First-principles data

TaCoNiAl (110) surface [F-43m], film thickness 6.3 Å
functional: r2SCAN
DOS near EF (about ±0.2 eV): 0.616 states/eV per atom

Nb4Co3RuAl2 [C2]
functional: HSE06
cell volume per atom: 14.6 Å³ per atom

AgCuIn2Bi2 [F222]
functional: HSE06
DOS near EF (about ±0.2 eV): 0.344 states/eV per atom

Mg5AgZn2 [Fmmm], Cu incorporated on the Zn sublattice, 1 of 8 replaced
functional: r2SCAN
substitution energy: -0.01 eV

TiPd2 (001) surface [I4/mmm], film thickness 17.2 Å
functional: PBEsol
surface energy σ: 1.93 J/m2

VRuIrGa (110) surface [F-43m], film thickness 8.5 Å
functional: PBEsol
calculated band-gap energy: 0.00 eV

Au6Ag2Ge (010) surface [Cmmm], film thickness 14.1 Å
functional: HSE06
calculated band-gap energy: 0.00 eV

Sc3MnS6 [R3], Y incorporated on the Sc sublattice (site 1 of 3), 1 of 9 replaced
functional: PBEsol
DOS near EF (about ±0.4 eV): 0.273 states/eV per atom
spin polarization ratio near the Fermi energy: 79.96 %
M_tot per cell: 12 μ_B
largest on-site spin moment: 3.559 μ_B

Ti3Al2 [R-3m], Zr incorporated on the Ti sublattice (next to 7 Al and 7 Ti), 1 of 21 replaced
functional: r2SCAN
DOS near EF (about ±0.4 eV): 0.637 states/eV per atom
spin polarization ratio near the Fermi energy: -9.73 %
M_tot per cell: 10.14 μ_B
largest on-site spin moment: 0.858 μ_B

Cs3PoSe [P-6], As incorporated on the Po sublattice (site 2 of 2), 1 of 6 replaced
functional: PBEsol
substitution energy: 2.46 eV

ScOCl, Te substituting for Cl in a sheet, 1 in 8
functional: HSE06
remark: doubtful
ionization potential: 6.96 eV

Bi2O2S (001) surface [Pnnm], film thickness 5.7 Å
functional: r2SCAN
conduction band minimum below the vacuum level: 4.62 eV